r2SCAN gives orthorhombic Ba3Sr3Au4 (Amm2, No. 38) a density of states at the Fermi level of 0.70 per eV per atom.
r2SCAN+U gives Cs2UIBr5 (I4mm) an electron DOS effective mass of 8.2 m0, a NC (300 K) of 5.9e+20 cm⁻³, a splitting between the lowest CB and the next like-spin CB of 0.00 eV, an energy separation to the opposite-spin conduction band minimum of 1.01 eV, an effective hole mass of 5.2 m0 and a hole density-of-states effective mass of 3.1 m0.
r2SCAN predicts that CaRhGa4 (Cmcm) has an absorption cross section per unit volume of a small sphere in water from 400 to 700 nm of 16 μm²/μm³ and an absorption cross section per unit volume of a small sphere in water from 700 to 1350 nm of 3.9 μm²/μm³.
r2SCAN predicts that orthorhombic La4In3Si (Pmm2, No. 25) has a ρλ figure of merit along the worst transport axis of 533 ×10⁻¹⁶ Ω m².